aqueous conversion of [Bi(NH3)(H2O)7]³⁺ (square antiprismatic, singlet) to [Bi(NH3)(H2O)6]³⁺ (capped trigonal prismatic, singlet), balanced by liquid water; ωB97M-V/SMD//B3LYP-D4 with 12 explicit outer waters and a learned potential's vibrations (remark: not checked against measurements; unsure by about 10 kJ/mol); standard Gibbs energy change at 25 °C 23.0 kJ/mol
isolated Cu atom adsorbed at the B-type ledge of Pt(111) (triangular microfacet geometry); transition-state theory on r2SCAN+rVV10 with PBEsol's prefactor (remark: this method missed its lab check on barriers; the slab's magnetism may be an artefact); edge-diffusion jump rate per path along the base of the step at 25 °C 1.2e+07 s⁻¹; edge-diffusion jump rate per path along the base of the step at 100 °C 1.3e+08 s⁻¹; edge-diffusion jump rate per path along the base of the step at 250 °C 2.1e+09 s⁻¹; edge-diffusion jump rate per path along the base of the step at 400 °C 9.8e+09 s⁻¹
clean (0001) surface of ruthenium, C atom (bonded to 2 H, N and C; one of 3 alike) of intact adsorbed NEt3, coverage 0.99 per nm²; RPBE ΔSCF on r2SCAN+rVV10 geometries (remark: its lab check passed, but had no case like this); C 1s BE (vs. E$_{F}$, one-point calibration to experiment) 285.71 eV
F-adsorbed Si(100) (θ = 5.1 F/nm², clean starting surface: p(2×2), buckled dimers), removal of one surface atom as SiF(g), 1.18 nm² cell; rev-vdW-DF2//r2SCAN+rVV10 (remark: not checked against measurements; an upper bound); ΔE$_{removal}$ at the most favorable site found, with any ligands drawn from the surface 5.45 eV
an isolated pair of neutral Tc and Pt atoms, lowest electronic state found, classical scattering by the repulsive part of the potential, Tc striking Pt at rest, by laboratory energy; scalar-relativistic r2SCAN (remark: not checked against measurements); elastic stopping cross section at 150 eV 330 eV Å²; elastic stopping cross section at 451 eV 672 eV Å²; elastic stopping cross section at 1502 eV 1340 eV Å²; elastic stopping cross section at 4506 eV 2270 eV Å²
Mo(110), with half a layer of O in threefold hollows (2×1), C atom (bonded to 2 H and 2 C; C-C 1.51 to 1.52 Å) of intact adsorbed BuSH, coverage 0.89 per nm²; r2SCAN ΔSCF on r2SCAN+rVV10 geometries (remark: not checked against measurements; at best metastable, as a reacted form is lower); core-level C 1s binding-energy shift (relative to C bonded to 2 H and 2 C in gaseous BuSH, 1.52 and 1.53 Å from its heavy neighbours, after adding the adsorbate-free surface's work function) -0.81 eV; initial-state part of the C 1s shift (relative to C bonded to 2 H and 2 C in gaseous BuSH, 1.52 and 1.53 Å from its heavy neighbours, after adding the adsorbate-free surface's work function) 1.36 eV; final-state (screening) part of the C 1s shift (relative to C bonded to 2 H and 2 C in gaseous BuSH, 1.52 and 1.53 Å from its heavy neighbours, after adding the adsorbate-free surface's work function) -2.17 eV
SiOCH model surface of methylated a-SiO$_{2}$ (2.8 Si-CH$_{3}$/nm², 1.4 OH/nm²), acetic acid adsorbed, 1.45 nm² cell; optB88-vdW//r2SCAN+rVV10 (remark: not checked against measurements; a lower, reacted state exists; one patch of a glass that a learned potential made; the slab may have a lower form); non-dissociative adsorption energy (negative if bound) -0.95 eV
amorphous 1:3:2 indium-gallium-zinc oxide, In atom (bonded to 5 O; to 6 O without the defect; 2.76 Å from the defect) at an O vacancy holding one H (charge +1; as H on metal; the missing O was bonded to 1 In, 1 Ga and 2 Zn; nearest metals Ga at 1.7 Å, Zn at 2.1 Å, Zn at 2.3 Å, In at 2.8 Å and Ga at 3.5 Å); HSE06 on r2SCAN geometries (remark: such values missed their lab check, which had only other elements; a learned potential made the glass); ¹¹⁵In quadrupole coupling C_Q (eQV_zz/h) 370 MHz
aqueous GeH(OH)$_{2}$-SiH$_{3}$ + HF reaction (Ge–Si cleavage, SiGe cluster model), 3 further explicit waters, etchant at 1 mol/L, associative path; DLPNO-CCSD(T)/CBS//B3LYP-D4 plus ωB97M-V/SMD solvation (remark: this method missed its lab check; ωB97M-V's barriers for Ge and SiGe are far above those from measured etch rates); maximum Gibbs energy rise from the reactants or any minimum to a later transition state at 25 °C 173.2 kJ/mol; log10 of the pseudo-first-order Eyring rate constant per bond in s⁻¹ at 25 °C and 1 mol/L etchant -17.5
indium gallium zinc oxide [P2/m, #10], P incorporated on the O sublattice (P$_{\mathrm{O}}$), with its cations ordered, on the O site with 2 Ga + 2 Zn neighbours at a mean 2.03 Å, net spin 0 μB at charge +1 and 1 μB at charge 0, in a metastable form at charge +1; HISS (remark: one charge is never the lowest (negative U)); mass-weighted displacement ΔQ between charge states +1 and 0 8.14 amu^½ Å; largest atomic displacement between the +1 and 0 charge states 0.71 Å
bare Pnma-NiSi(010) (shortest cell edge along b), surface Ni atom (bonded to 4 Si, and to Cl of the adsorbate; 0.1 Å above the adsorbate-free surface's top heavy atom; one of 2 alike) beside intact adsorbed MoCl5, coverage 0.89 per nm²; PBEsol ΔSCF on r2SCAN+rVV10 geometries (remark: its lab check passed, but had no case like this; the thin slab distorts; the surface is metastable, as it has a lower form; partly dissociated, with a bond stretched by over 18%; its calibration, in a metal, may not carry over; at best metastable, as a reacted form is lower); Ni 2p3/2 BE (vs. E$_{F}$, one-point calibration to experiment) 852.81 eV
copper [Fm$\bar{3}$m, #225], under a constant hydrostatic pressure of 8 GPa, in tension along [100], other stresses relaxed, stress and strain counted from the hydrostatic state; r2SCAN (remark: past the first instability in r2SCAN); σ$_{true}$ (tension, ε = 10%) 12.4 GPa; σ$_{true}$ (tension, ε = 12.5%) 15.9 GPa; σ$_{true}$ (tension, ε = 15%) 19.4 GPa; σ$_{true}$ (tension, ε = 17.5%) 22.6 GPa; σ$_{true}$ (tension, ε = 20%) 25.6 GPa; σ$_{true}$ (tension, ε = 22.5%) 28.1 GPa
ScNi [Pm$\bar{3}$m, #221], r2SCAN structure; r2SCAN; mean Fermi velocity v$_{F}$ 6.36 ×10⁵ m/s
a-InZnO (In:Zn = 1:3), Zn atom (bonded to 4 O; 3.27 Å from the defect) at an O vacancy holding one H (charge -1; as H on metal; the missing O was bonded to 1 In and 3 Zn; nearest metals In at 1.4 Å, Zn at 1.8 Å, Zn at 2.1 Å, Zn at 2.7 Å and Zn at 3.3 Å); HSE06 on r2SCAN geometries (remark: such values missed their lab check; a learned potential made the glass; it may ionize in a larger cell; metals trap two of the electrons, and in HSE06 such forms are almost never as stable as charge +1); ⁶⁷Zn NQCC (C_Q) 20.1 MHz
gas-phase reaction IrCl3 → IrCl2 + Cl; a collision-limit estimate on CCSD(T)//PBE0-D3(BJ) (remark: not checked against measurements; spin-orbit coupling is treated only roughly; the program warned about an electronic state); log10 of the upper limit to the high-pressure-limit rate constant (s⁻¹) at 200 °C -8.2; log10 of the upper limit to the high-pressure-limit rate constant (s⁻¹) at 300 °C -4.1; log10 of the upper limit to the high-pressure-limit rate constant (s⁻¹) at 400 °C -1.3
β-Si3N4 [P63/m], Ge on Si's site; r2SCAN; QTAIM charge of the Ge atom with the defect in the 0 charge state 2.22 e; QTAIM charge of the Ge atom with the defect in the -2 charge state 1.12 e
CsCl-type HfRh, r2SCAN structure; r2SCAN + Boltzmann transport with a constant mean free path (remark: this method missed its lab check; the lattice has imaginary phonons at 295 K in one or more functionals); ordinary low-field Hall coefficient R$_{H}$ at 295 K (negative for electrons) -0.818 ×10⁻¹⁰ m³/C
Al(CH$_{3}$CH(CH$_{2}$)CH$_{3}$)(CH$_{3}$O)* → Al(CH$_{3}$O)* + CH$_{3}$CH(CH$_{2}$)CH$_{3}$* on the Al-terminated Al$_{3}$Ta(110) surface; rev-vdW-DF2 (remark: this method missed its lab check; no saddle, and the path may rise further); energy barrier of the proposed pathway from the adsorbed reactant 1.09 eV
tetragonal rutile stannic oxide, In incorporated on the Sn sublattice neighboring H at an interstitial site (In$_{\mathrm{Sn}}$–H$_{\mathrm{i}}$), in its lowest form at each charge; HSEsol (remark: not checked against measurements); relaxation volume in charge state +1 with the Fermi level at the valence band maximum 6.7 Å3; trace of the relaxation volume tensor for q = +1, E$_{F}$ at the CBM 15.3 Å3
4H-carborundum, carbon–silicon divacancy (v$_{\mathrm{C}}$–v$_{\mathrm{Si}}$), 4H polytype, charge -3, spin 1/2, on the hexagonal site of C and the quasi-cubic site of Si, about Cs symmetry, nucleus: Si with 3 C at 1.90 to 1.95 Å, 3.06 Å from the atom with the most spin, mean of 2 alike; HSE06 (remark: the isotropic part lacks core polarization); isotropic HFCC of ²⁹Si -60.3 MHz; ²⁹Si dipolar hyperfine coupling T (A∥ = a$_{iso}$ + 2T) -9.76 MHz
amorphous Al2O3 with 7.2 OH per nm², reaction Mo(CO)6 → Mo(CO)5* + CO at a full inhibitor layer of HCOOH (bound by HCOOH + OH* → CHO2* + H2O; 4.5 per nm²), 1.11 nm² cell; ωB97M-V//r2SCAN+rVV10 (remark: not checked against measurements; one patch of a glass that a learned potential made; the slab has a lower form); final-state energy with products adsorbed, relative to reactants at infinite separation 1.09 eV; ΔE, separated reactants → separated products 1.27 eV
surface reaction CH$_{3}$C(C)NC_ads → CH$_{2}$C(C)NC_ads + H_ads on CoSi(100), Co/Si termination; optB88-vdW//rev-vdW-DF2 (remark: the same calculation in rev-vdW-DF2 missed its lab check); activation energy from the adsorbed reactant 0.76 eV
titanium monoaluminide [P4/mmm, #123], L10 structure, in tension along [001], other stresses relaxed; r2SCAN (remark: past the first instability in r2SCAN); ε$_{trans}$ along [100] at ε$_{axial}$ = +20% -4.4 %; ε$_{trans}$ along [100] at ε$_{axial}$ = +22.5% -4.6 %; ε$_{trans}$ along [100] at ε$_{axial}$ = +25% -4.8 %; ε$_{trans}$ along [100] at ε$_{axial}$ = +27.5% -5.0 %; ε$_{trans}$ along [100] at ε$_{axial}$ = +30% -5.2 %; ε$_{trans}$ along [100] at ε$_{axial}$ = +32.5% -5.3 %
amorphous 2:2:1 indium-gallium-zinc oxide, Ga atom (bonded to 4 O; 2.39 Å from the defect) at interstitial H (charge -1; as a hydroxyl; nearest metals Zn at 2.3 Å, Ga at 2.4 Å, Ga at 2.4 Å, In at 2.8 Å and In at 2.9 Å); LAK on r2SCAN geometries (remark: such values missed their lab check; a learned potential made the glass; it may ionize in a larger cell; metals trap two of the electrons, and in HSE06 such forms are almost never as stable as charge +1); ⁷¹Ga quadrupolar coupling constant C_Q -16.5 MHz
ZrO$_{2}$ in the polar orthorhombic Pca2_1 structure with Al replacing 6.25% and Sc replacing 6.25% of the cations, charge-balanced by vacancies on 3.12% of the O sites, stress-free, one quasi-random Zr28Al2Sc2O62 cell, single domain, axis 1 the long one and 3 along the polarization as counted from fluorite; PBEsol (remark: not checked against measurements; a more distorted form of the stress-free polar phase is lower); piezoelectric tensor component e$_{33}$ -1.83 C m⁻²; piezoelectric tensor component e$_{31}$ -0.18 C m⁻²; piezoelectric tensor component e$_{32}$ -1.50 C m⁻²; piezoelectric tensor component e$_{15}$ 0.08 C m⁻²; piezoelectric tensor component e$_{24}$ 0.93 C m⁻²
gaseous FeF2, name: iron difluoride; ωB97M-V//ωB97X-D3(BJ); cation relaxation energy (E$_{relaxed}$ − E$_{neutral}$ geometry) -0.19 eV; anion relaxation energy (E$_{relaxed}$ − E$_{neutral}$ geometry) -0.03 eV
dinickel silicide [Pnma, #62], Cl incorporated on the Ni sublattice (Cl$_{\mathrm{Ni}}$), the 4c Ni site whose nearest neighbor is Si at 2.29 Å; r2SCAN; point-defect relaxation volume from a 192-site supercell calculation 11.4 Å3; d$_{min}$(defect–Si) 2.14 Å; off-centre displacement of the Cl defect atom from its site 0.60 Å; Bader charge of the Cl defect atom -0.83 e
amorphous 1:1:4 indium-gallium-zinc oxide, Zn atom (bonded to 4 O at 1.89 to 2.15 Å), defect-free, quenched sample 3; LAK on r2SCAN geometries (remark: such values missed their lab check; a learned potential made the glass); ⁶⁷Zn NQCC (C_Q) -25.6 MHz
zinc-blende GaP [F-43m], interstitial Ga, charge 0, spin 1/2, about Cs symmetry, nucleus: P with 4 Ga at 2.35 to 2.36 Å, 5.31 Å from the atom with the most spin, mean of 2 alike; r2SCAN on HSE06 geometries (remark: this charge is never the stable one; the state is in doubt; the isotropic part lacks core polarization); isotropic ³¹P hyperfine coupling constant 51.8 MHz; ³¹P dipolar HFC A$_{dip}$ (A∥ = A$_{iso}$ + 2A_dip) 4.08 MHz
m-hafnium dioxide, C incorporated on the O sublattice (C$_{\mathrm{O}}$), on the O site with 3 Hf neighbours at a mean 2.08 Å, net spin 0 μB at charge +2 and 1 μB at charge +1, in a metastable form at charge +2; HISS (remark: one charge is never the lowest (negative U); the spin is unsure; a lower electronic state was found); mass-weighted displacement ΔQ between charge states +2 and +1 2.59 amu^½ Å; largest atomic displacement between the +2 and +1 charge states 0.17 Å
NH adsorbed on the mixed aluminum/nickel-terminated (110) face of NiAl already covered with 10.7 oxygen atoms per square nanometer, 0.94 nm² cell; r2SCAN+rVV10//rev-vdW-DF2 (remark: the same calculation in rev-vdW-DF2 missed its lab check on clean surfaces; the surface itself rearranges; the layer rearranges into a higher form than its reference, and a lower one may exist); ΔE$_{form}$ (ref. NH$_{3}$(g) and H$_{2}$(g)) -0.29 eV; E$_{ads}$ − E$_{ads}$(clean surface), positive if weaker 0.06 eV
ruthenium monoaluminide [Pm$\bar{3}$m, #221]; r2SCAN; average Bader charge of Ru -2.12 e; average Bader charge of Al 2.12 e